Relaxed structures from a DFT study of atomic Zr adsorbed on Al-terminated D023-ZrAl3(110)

They can include metastable forms and reference structures, such as a clean host or a free molecule. Learned potentials proposed many of the starting structures, and made any amorphous part.

A slab (Al66Zr19), relaxed in rev-vdW-DF2 with the first 48 atoms held:
85
Lattice="12.1265 0 0 -0.2084 12.1247 0 0 0 22.5" pbc="T T F"
Al 6.063 0 6
Al 0.993 1.01 6
Al 8.05 2.021 6
Al 2.979 3.031 6
Al 10.036 4.042 6
Al 4.966 5.052 6
Al -0.104 6.062 6
Al 6.952 7.073 6
Al 1.882 8.083 6
Al 8.938 9.094 6
Al 3.869 10.104 6
Al 10.925 11.114 6
Al 3.529 0.505 7.417
Zr 10.662 1.439 7.417
Zr 5.437 2.602 7.417
Al 0.444 3.537 7.417
Al 7.502 4.546 7.417
Zr 2.508 5.481 7.417
Zr 9.41 6.644 7.417
Al 4.416 7.579 7.417
Al 11.474 8.588 7.417
Zr 6.481 9.523 7.417
Zr 1.256 10.685 7.417
Al 8.389 11.62 7.417
Al 6.063 0 8.834
Al 0.993 1.01 8.834
Al 8.05 2.021 8.834
Al 2.979 3.031 8.834
Al 10.036 4.042 8.834
Al 4.966 5.052 8.834
Al -0.104 6.062 8.834
Al 6.952 7.073 8.834
Al 1.882 8.083 8.834
Al 8.938 9.094 8.834
Al 3.869 10.104 8.834
Al 10.925 11.114 8.834
Zr 3.451 0.581 10.25
Al 10.584 1.516 10.25
Al 5.515 2.525 10.25
Zr 0.522 3.46 10.25
Zr 7.423 4.623 10.25
Al 2.43 5.558 10.25
Al 9.488 6.567 10.25
Zr 4.495 7.502 10.25
Zr 11.396 8.665 10.25
Al 6.403 9.599 10.25
Al 1.334 10.608 10.25
Zr 8.467 11.543 10.25
Al 8.055 2.017 11.588
Al 10.038 4.043 11.578
Al -0.104 6.043 11.638
Al 1.902 8.083 11.638
Al 3.867 10.102 11.578
Al 5.859 12.119 11.588
Al 1.007 1.015 11.718
Al 2.963 3.019 11.726
Al 4.978 5.068 11.726
Al 6.948 7.059 11.718
Al 8.941 9.102 11.717
Al 10.916 11.112 11.717
Al 11.475 8.586 13.008
Zr 10.665 1.429 13.064
Zr 5.449 2.591 13.054
Zr 2.5 5.489 13.053
Zr 9.425 6.641 13.082
Zr 6.492 9.52 13.064
Zr 1.259 10.67 13.082
Al 3.46 0.571 13.426
Al 0.487 3.502 13.396
Al 7.434 4.614 13.426
Al 4.452 7.536 13.396
Al 8.466 11.545 13.392
Al 6.072 -0.001 14.241
Al 8.05 2.013 14.241
Al 10.022 4.021 14.223
Al 3.889 10.118 14.223
Al 12.003 6.073 14.358
Al 1.871 8.102 14.358
Al 0.99 1.056 14.547
Al 2.962 3.029 14.537
Al 4.968 5.069 14.537
Al 6.907 7.075 14.547
Al 8.949 9.08 14.66
Al 10.938 11.104 14.66
Zr 11.508 8.555 15.68

A slab (Al66Zr19), relaxed in rev-vdW-DF2 with the first 48 atoms held:
85
Lattice="12.1265 0 0 -0.2084 12.1247 0 0 0 22.5" pbc="T T F"
Al 6.063 0 6
Al 0.993 1.01 6
Al 8.05 2.021 6
Al 2.979 3.031 6
Al 10.036 4.042 6
Al 4.966 5.052 6
Al -0.104 6.062 6
Al 6.952 7.073 6
Al 1.882 8.083 6
Al 8.938 9.094 6
Al 3.869 10.104 6
Al 10.925 11.114 6
Al 3.529 0.505 7.417
Zr 10.662 1.439 7.417
Zr 5.437 2.602 7.417
Al 0.444 3.537 7.417
Al 7.502 4.546 7.417
Zr 2.508 5.481 7.417
Zr 9.41 6.644 7.417
Al 4.416 7.579 7.417
Al 11.474 8.588 7.417
Zr 6.481 9.523 7.417
Zr 1.256 10.685 7.417
Al 8.389 11.62 7.417
Al 6.063 0 8.834
Al 0.993 1.01 8.834
Al 8.05 2.021 8.834
Al 2.979 3.031 8.834
Al 10.036 4.042 8.834
Al 4.966 5.052 8.834
Al -0.104 6.062 8.834
Al 6.952 7.073 8.834
Al 1.882 8.083 8.834
Al 8.938 9.094 8.834
Al 3.869 10.104 8.834
Al 10.925 11.114 8.834
Zr 3.451 0.581 10.25
Al 10.584 1.516 10.25
Al 5.515 2.525 10.25
Zr 0.522 3.46 10.25
Zr 7.423 4.623 10.25
Al 2.43 5.558 10.25
Al 9.488 6.567 10.25
Zr 4.495 7.502 10.25
Zr 11.396 8.665 10.25
Al 6.403 9.599 10.25
Al 1.334 10.608 10.25
Zr 8.467 11.543 10.25
Al 6.069 0.004 11.586
Al 8.046 2.016 11.585
Al 10.03 4.038 11.577
Al 12.011 6.061 11.637
Al 1.883 8.094 11.636
Al 3.872 10.11 11.578
Al 1.001 1.012 11.709
Al 2.965 2.987 11.735
Al 5.01 5.068 11.735
Al 6.95 7.066 11.709
Al 8.954 9.105 11.722
Al 10.914 11.099 11.722
Zr 2.502 5.487 12.95
Zr 10.653 1.451 13.055
Zr 5.444 2.596 13.051
Zr 9.417 6.631 13.056
Zr 6.469 9.531 13.055
Zr 1.268 10.678 13.056
Al 3.458 0.578 13.4
Al 0.501 3.498 13.385
Al 7.427 4.615 13.4
Al 4.457 7.521 13.386
Al 11.423 8.638 13.375
Al 8.457 11.554 13.422
Al 6.06 0.008 14.238
Al 8.041 2.024 14.238
Al 10.019 4.032 14.24
Al 3.878 10.12 14.24
Al 11.978 6.088 14.394
Al 1.856 8.127 14.394
Al 0.997 1.025 14.534
Al 6.938 7.068 14.534
Al 8.962 9.098 14.543
Al 10.92 11.091 14.544
Al 2.975 3.026 14.632
Al 4.971 5.057 14.631
Zr 2.361 5.626 15.717
